Relaxed structures from a DFT study of interstitial O near the interface of amorphous Al2O3 on amorphous In3GaZn2O8

They can include metastable forms and reference structures, such as a clean host or a free molecule. Learned potentials proposed many of the starting structures, and made any amorphous part.

A periodic cell (Al104Ga20In60O317Zn40, charge -2), relaxed in HSE06:
541
Lattice="11 11 0 -11 11 0 0 0 26.1985" pbc="T T T"
O 0.377 10.22 0.121
O 7.546 9.459 0.245
O 0.318 20.992 0.175
O -3.617 9.553 0.341
In -2.678 3.6 0.378
In -2.743 14.36 0.409
O -5.481 7.19 0.62
In 2.646 14.745 0.638
O 5.421 7.282 0.696
Zn 3.598 11.342 0.749
In 2.829 3.853 0.782
Zn -7.417 11.334 0.772
Zn 7.038 11.265 0.813
O -1.53 5.199 1.028
O -1.631 16.006 1.018
Ga -5.228 5.311 1.062
O 1.062 7.901 1.131
In -1.76 9.081 1.145
Zn -4.255 11.27 1.074
O -4.634 13.31 1.063
O 5.987 14.187 1.093
In 3.464 18.462 1.113
O 1.314 18.688 1.13
In -1.604 20.037 1.071
In 3.283 7.592 1.157
Ga -5.081 16.567 1.217
O 3.9 16.216 1.426
In 0.181 16.952 1.414
In 0.456 5.828 1.453
Zn 0.029 2.325 1.556
Zn 0.121 13.443 1.573
O -1.879 2.255 1.685
O 2.591 5.72 1.686
O -7.737 9.637 1.73
O 3.215 9.728 1.785
O -1.724 13.196 1.758
O -6.28 15.335 1.802
Zn -9.671 9.704 1.944
Zn 1.24 9.81 1.924
O 3.316 13.026 1.914
O -7.706 12.96 1.975
O 1.12 14.995 2.26
O 0.987 3.754 2.394
O 5.9 11.127 2.394
O -1.413 18.451 2.391
O -10.171 11.714 2.547
O -1.836 7.629 2.573
O 8.874 10.458 2.565
O -2.233 10.566 2.602
O 0.871 11.825 2.595
O -4.408 5.637 2.741
Zn -2.439 5.746 2.653
O -5.367 11.13 2.725
In 5.398 13.12 2.738
Zn -2.326 16.673 2.726
In -5.7 13.378 2.795
O -4.195 16.896 2.799
O -7.049 7.25 3.162
O 3.973 7.327 3.204
Zn 3.869 5.203 3.353
Zn 4.155 16.144 3.423
Zn -2.113 2.719 3.519
Ga 10.321 11.038 3.532
Ga -0.718 11.144 3.466
Ga -8.735 12.503 3.488
Ga 2.382 12.533 3.485
O 0.479 6.523 3.626
In 4.264 9.437 3.606
In -6.711 9.49 3.578
Zn -2.14 13.698 3.559
O 0.175 9.491 3.651
O 0.64 17.481 3.654
O 0.284 20.413 3.667
O -1.609 4.498 4.039
O 7.182 12.936 3.951
O -3.888 13.051 3.969
Ga -0.87 7.76 4.142
In 7.27 10.709 4.148
O -1.474 15.452 4.064
Ga -0.71 18.733 4.136
Zn 2.265 7.12 4.248
In -3.802 10.707 4.225
O 4.755 14.464 4.155
O -4.868 8.897 4.266
O 6.145 8.971 4.262
O 3.557 11.347 4.299
In 0.703 15.418 4.326
Zn 2.384 18.077 4.336
In 0.588 4.405 4.351
O -7.776 11.197 4.43
O -6.335 14.58 4.41
O -0.961 1.473 4.595
In -4.559 6.881 4.579
In 6.49 6.933 4.613
O -0.989 12.47 4.654
O 1.76 2.556 4.92
O 2.553 5.304 4.886
O 1.787 13.562 4.902
O 2.725 16.235 4.86
O -2.374 18.165 5.019
O -2.494 7.104 5.134
O 2.889 8.704 5.24
O -7.987 8.627 5.296
Zn 1.13 9.502 5.378
Zn 1.317 20.536 5.369
O 8.85 10.183 5.574
In 6.315 13.859 5.608
O -4.188 4.955 5.692
O -2.252 10.166 5.679
In -4.7 13.87 5.694
O -4.073 16.009 5.712
O -0.2 8.116 5.919
O -0.084 19.133 5.938
O -4.703 11.495 6.022
O 6.365 11.508 6.01
In 3.186 3.825 6.119
In -2.088 5.023 6.061
Zn -6.74 11.46 6.054
Zn 4.344 11.505 6.056
In -1.989 15.971 6.081
O 0.025 4.836 6.322
O -5.759 6.943 6.342
O 5.213 6.96 6.285
In 3.109 14.876 6.276
O 0.169 15.851 6.316
In -1.841 12.032 6.525
In 9.159 12.062 6.467
Zn 1.162 12.582 6.537
Zn 1.207 1.572 6.559
O 4.52 13.392 6.626
O -6.499 13.301 6.682
O -2.881 2.94 6.765
O -2.883 13.931 6.795
In -2.063 19.413 6.82
In -2.162 8.399 6.896
O -9.753 10.641 6.908
O 1.15 10.652 6.89
Zn 0.348 6.564 7.049
In 3.865 8.229 7.093
Zn 0.418 17.58 7.072
In -7.061 8.231 7.177
Zn -5.136 5.438 7.343
Zn -5.108 16.476 7.311
O -0.373 1.923 7.547
O -0.398 13.045 7.508
O 4.332 10.259 7.595
O 2.117 2.891 7.74
O -1.664 6.431 7.704
O -6.672 10.268 7.659
O -1.603 17.415 7.661
O 2.131 13.793 7.791
O 1.77 7.739 7.87
O 1.818 18.74 7.928
O 7.232 8.735 7.961
In 6.456 10.734 7.995
In -4.569 10.783 8.033
O 4.218 4.702 8.069
O -3.818 8.787 8.097
O 4.162 15.695 8.119
Ga 0.927 9.445 8.225
Ga 0.957 20.445 8.229
O 8.365 11.541 8.387
O -2.64 11.57 8.446
In 4.022 13.503 8.718
In -7.018 13.559 8.711
O -0.816 9.148 8.826
O -0.797 20.159 8.828
O 5.961 12.684 8.947
In 7.785 13.748 8.851
In -3.214 13.783 8.886
O -4.144 15.834 8.941
O -4.186 4.78 8.955
O -5.041 12.732 8.952
In 0.376 3.027 9.08
In 0.37 13.987 9.132
O 4.385 7.986 9.194
Zn -2.385 5.58 9.275
O -6.612 8.031 9.304
Zn -2.329 16.593 9.258
O -1.557 3.828 9.707
Zn 2.254 7.489 9.81
In 6.564 8.107 9.823
O 1.844 9.615 9.832
In 3.978 10.057 9.832
O -1.55 14.834 9.762
O -9.184 9.656 9.866
In -7.061 10.114 9.868
Zn 2.269 18.501 9.862
In 4.816 5.216 10.027
In -4.451 8.19 9.986
O 3.304 12.015 9.98
O -7.743 12.082 9.99
In 4.815 16.194 10.072
O 6.082 10.123 10.172
In -1.722 11.087 10.217
In 9.295 11.071 10.154
O -4.961 10.23 10.268
O -0.147 1.356 10.397
O 1.795 3.761 10.399
O -2.515 7.185 10.449
Ga -0.869 8.043 10.351
O -0.092 12.28 10.351
O 1.767 14.764 10.435
O -2.495 18.195 10.424
Ga -0.851 19.063 10.368
O 0.51 6.911 10.658
Zn 1.56 11.411 10.664
Zn -9.496 11.459 10.666
O 4.59 14.242 10.733
O -6.396 14.276 10.722
O 0.516 17.923 10.694
Zn -5.048 12.636 10.928
Zn 5.962 12.638 10.94
O -3.022 12.684 10.931
O 7.974 12.653 10.881
O 3.195 6.311 11.048
O 5.999 6.511 11.133
O 3.188 17.291 11.081
O -5.006 6.481 11.181
O -1.178 9.505 11.538
O -1.168 20.523 11.543
Ga -8.025 13.8 11.562
Ga 2.957 13.812 11.582
In -1.74 2.929 11.84
In 1.406 5.321 11.851
In -1.795 13.987 11.921
In 1.383 16.325 11.893
O -7.293 9.532 12.024
O 3.725 9.512 12.009
Zn -3.138 6.357 12.171
Zn -3.161 17.431 12.168
In -6.539 7.48 12.29
In 4.472 7.466 12.286
O -8.898 12.338 12.318
O 2.108 12.334 12.312
O -0.161 4.002 12.441
O -0.187 15.014 12.52
O -3.032 4.496 12.616
O -4.779 8.562 12.68
Zn -5.487 10.348 12.733
O -5.679 12.238 12.693
O 5.363 12.192 12.701
O -3.031 15.58 12.692
O 2.886 4.121 12.848
O 6.208 8.518 12.763
Zn 5.521 10.308 12.789
O 2.875 15.12 12.87
O -0.969 1.409 13.327
Ga -1.089 8.951 13.31
O -0.964 12.411 13.321
Ga -1.095 19.974 13.321
O -2.325 7.571 13.52
O -2.316 18.588 13.535
Ga 0.85 1.456 13.611
In 2.461 9.424 13.648
Ga 0.858 12.445 13.614
O 0.614 8.374 13.745
In -8.552 9.452 13.657
O 0.605 19.39 13.764
O 0.88 5.67 14.019
O 3.399 7.504 14.006
O 3.393 18.535 14.003
O 0.878 16.673 14.062
Al -0.05 4.218 14.164
Ga -5.102 13.021 14.214
Ga 5.917 12.998 14.226
O 5.686 14.844 14.242
Al -0.03 15.21 14.25
Al -3.473 4.178 14.29
O -5.347 14.87 14.277
Al -3.539 15.204 14.327
Zn 3.815 4.463 14.392
Zn 3.86 15.428 14.386
O -3.294 13.417 14.466
O 7.712 13.389 14.5
In -3.888 8.536 14.568
In 7.118 8.518 14.621
O 1.356 10.938 14.552
O -9.659 10.96 14.566
O -4.644 10.483 14.66
O 6.357 10.463 14.701
O 0.935 2.89 14.754
O -1.578 9.932 14.82
O 9.399 9.931 14.845
O 0.961 13.861 14.773
Al 0.737 7.085 14.957
Al 0.731 18.103 14.979
O -1.558 4.482 15.05
In -1.836 12.085 15.214
In 9.159 12.077 15.229
O -1.502 15.444 15.238
O -3.729 5.67 15.35
O -3.714 16.666 15.413
O -7.938 9.39 15.719
O 3.067 9.364 15.716
Al -7.366 7.635 15.838
O 4.037 5.763 15.919
Al -2.043 5.967 15.943
O -0.806 7.252 15.863
Al 3.631 7.619 15.852
O -5.38 7.675 15.911
O -5.751 12.573 15.938
O 4.047 16.767 15.883
O -0.804 18.263 15.896
O 5.615 7.662 15.957
O 5.262 12.56 15.955
Al -2.042 16.988 16.031
O 1.911 6.881 16.221
O 1.923 17.895 16.225
O 3.001 3.534 16.287
Al -1.24 8.962 16.3
Al -9.178 10.537 16.263
Al 1.83 10.512 16.253
Al -4.837 11.073 16.289
Al 6.161 11.056 16.325
O 3.03 14.523 16.282
Al -1.251 19.971 16.33
Al -5.239 5.848 16.376
Al 5.747 5.845 16.422
Al 1.213 2.656 16.517
Al 1.244 13.631 16.55
O 8.067 8.444 16.643
O -2.933 8.478 16.596
O -0.617 2.075 16.7
Al 2.359 5.196 16.708
O -0.601 13.056 16.698
Al 2.381 16.192 16.667
O -3.154 11.415 16.773
O 7.847 11.392 16.81
O 0.291 9.717 16.924
O 2.087 12.123 16.861
O -8.954 12.157 16.873
O 0.277 20.743 16.92
O 0.636 4.334 17.035
Al -6.471 13.871 16.955
Al 4.548 13.864 16.964
O 0.664 15.341 16.995
O -5.284 15.179 17.248
O 5.731 15.185 17.221
Al -1.225 14.63 17.29
Al -1.224 3.601 17.391
O 5.495 9.832 17.404
O -5.508 9.851 17.36
O -2.114 5.179 17.532
Al -4.479 8.274 17.453
Al 6.518 8.256 17.51
O -2.114 16.215 17.626
O -7.155 7.764 17.819
O -2.957 13.927 17.776
O 8.037 13.904 17.824
O -4.388 6.415 17.937
O 3.843 7.744 17.873
O -4.415 17.404 17.988
Al -3.74 4.476 18.103
Al -3.754 15.47 18.14
O -8.429 10.28 18.191
O 2.592 10.255 18.213
Al -6.937 9.421 18.285
Al 4.078 9.397 18.346
Al -3.076 12.275 18.312
Al 7.91 12.252 18.348
O -6.827 13.048 18.446
O 2.54 16.319 18.414
O 2.529 5.313 18.458
O 4.201 13.042 18.46
Al 0.836 9.64 18.666
Al 2.537 12.132 18.702
Al -8.484 12.155 18.705
O 1.432 13.596 18.713
Al 0.815 20.655 18.655
O 1.406 2.599 18.787
Al 2.668 17.988 18.882
Al 2.69 6.97 18.961
Al 1.084 15.401 19.035
Al 1.088 4.392 19.099
O 6.455 11.63 19.145
O -4.545 11.674 19.1
O -0.78 14.533 19.116
O 1.3 19.035 19.118
O -0.81 3.524 19.187
O 1.315 8.018 19.157
O -4.214 8.563 19.197
O -0.877 20.13 19.231
O 6.774 8.539 19.263
O -0.846 9.131 19.263
O -1.666 11.931 19.327
O 9.314 11.918 19.372
O 0.037 16.803 19.402
Al -0.127 1.878 19.54
O 0.029 5.783 19.457
O -10.23 11.234 19.543
O 0.798 11.242 19.53
Al -0.11 12.891 19.486
Al -3.809 6.845 19.664
Al -3.823 17.807 19.722
O -3.515 4.784 19.854
Al -1.588 5.082 19.939
Al -0.351 7.475 19.906
Al -5.947 12.604 19.95
O -3.531 15.78 19.89
Al -1.579 16.083 19.861
Al -0.363 18.477 19.873
O -2.096 6.854 19.994
Al 5.072 12.587 19.968
O -2.1 17.851 19.995
O -6.518 9.406 20.068
O 4.494 9.392 20.14
Al -4.659 10.039 20.207
Al -1.517 10.411 20.231
Al 9.455 10.377 20.244
Al 6.344 10.018 20.279
O -7.709 11.946 20.393
O 3.323 11.929 20.401
O 3.404 17.822 20.468
O 3.404 6.794 20.561
O -5.093 6.431 20.834
O 1.835 15.338 20.828
O 1.835 4.322 20.903
O 5.904 6.415 20.926
O -3.054 10.247 20.972
O 7.944 10.226 21.045
O -5.137 13.88 20.969
O 5.917 13.872 20.961
Al -6.22 7.806 21.215
O 0.464 12.96 21.213
O 0.436 1.918 21.268
Al 4.784 7.796 21.313
O -5.477 11.398 21.29
Al 6.116 15.685 21.308
Al -7.236 10.535 21.412
O 5.551 11.413 21.357
Al -4.922 15.66 21.399
O -8.934 9.82 21.5
O 2.078 9.835 21.535
Al 3.775 10.537 21.462
Al -10.059 11.198 21.465
Al 0.973 11.244 21.47
O -1.216 4.697 21.622
O 0.118 7.473 21.619
O -1.19 15.702 21.557
Al 2.924 16.535 21.562
O 0.118 18.479 21.582
Al 2.904 5.522 21.674
O 10.395 10.4 21.706
O -0.59 10.474 21.707
O -4.886 8.826 21.848
O 6.11 8.839 21.952
Al 1.392 14.144 22.049
Al 1.356 3.114 22.095
O 4.358 15.641 22.13
O 4.319 4.614 22.279
Al -4.502 12.658 22.29
Al 6.495 12.712 22.311
Al 1.683 19.171 22.35
Al 1.665 8.188 22.4
Al 0.046 5.795 22.535
Al -3.515 9.601 22.543
O -2.833 13.347 22.541
Al 0.074 16.797 22.453
O -7.395 8.202 22.557
O 3.59 8.21 22.633
Al 7.504 9.604 22.633
O 8.16 13.311 22.686
O 1.852 17.324 22.721
O -3.855 4.89 22.839
O 1.817 6.318 22.811
Al -2.197 15.216 22.927
O -3.894 15.866 22.945
Al -2.207 4.141 22.979
O 2.818 13.548 22.975
O -8.284 13.463 23.081
O -7.076 10.902 23.214
O 0.549 4.049 23.301
O -2.112 8.913 23.345
O 3.981 10.953 23.259
O 1.116 11.559 23.347
O 0.645 15.115 23.27
Al -0.661 9.977 23.373
O -4.101 11.039 23.413
O -9.985 11.412 23.387
O -2.098 19.864 23.424
Al -0.621 20.933 23.381
O 6.966 11.086 23.534
Al 4.185 14.536 23.514
O -5.478 13.329 23.628
Al -6.865 14.404 23.58
O -1.266 5.963 23.747
O 5.594 13.461 23.678
O -1.262 16.919 23.678
O 0.682 8.882 23.823
Al 2.724 11.997 23.84
O 0.707 19.796 23.829
Al -8.364 11.858 23.871
O -6.097 6.275 24.146
Al -2.263 12.698 24.09
Al -6.932 7.774 24.189
Al -5.643 10.682 24.24
Al -4.475 5.787 24.265
O 4.923 6.369 24.288
Al 4.044 7.847 24.286
Al 5.379 10.767 24.332
Al 8.581 12.55 24.258
Al -1.866 7.452 24.372
O -1.124 11.386 24.401
Al -4.513 16.705 24.422
Al -1.848 18.369 24.405
O 9.786 11.256 24.484
O -1.585 14.419 24.469
O -1.673 3.379 24.58
O -5.699 8.994 24.718
O -3.551 7.21 24.805
O 5.303 9.075 24.813
Al 0.108 3.684 24.95
Al 0.114 14.878 24.916
O -3.526 18.122 24.905
Al 0.573 11.659 25.237
Al -10.502 11.491 25.302
O -3.478 12.894 25.279
O 4.053 14.418 25.294
O 2.754 18.965 25.323
O 2.686 8.099 25.366
O -6.86 14.314 25.367
O -8.687 11.563 25.533
O 2.395 11.758 25.506
Al -5.256 13.298 25.523
Al 0.865 8.552 25.627
O 7.476 12.803 25.631
Al 5.69 13.525 25.581
Al 0.97 19.353 25.599
O -4.28 4.731 25.659
O -0.937 8.035 25.714
O -5.849 11.574 25.74
O 0.26 2.144 25.807
Al -4.548 8.268 25.838
O 5.187 11.74 25.8
O 0.412 13.35 25.799
O -0.792 18.735 25.75
O 1.116 4.673 25.943
Al 6.457 8.241 25.856
O -4.32 15.712 25.894
O 1.097 15.933 25.93
